First-principles data

Q: What does LAK give for trigonal Mg1 P2 Sr1 Zn1 (#156)?
A: The total magnetic moment per atom is 0.00 μB per atom.